First-principles data

With PBEsol, we obtain for HfZrGe2O8 (space group I-4, No. 82) a mean electron effective mass of 0.79 electron masses.
Calculations on SnGe2SiO8 (space group P3m1, No. 156) with AM05 yield a volume of 22.1 Å³ per atom.
With PET-MAD-S 1.6 (machine-learned potential), we obtain for ordered Mg0.2Zn0.8S (space group I-4m2, No. 119) a bulk modulus of 72 GPa.
Calculations on Pb2ZrHfO6 (space group Fm-3m, No. 225) with mBJ yield a hole mass (harmonic mean over directions) of 0.600 m_e.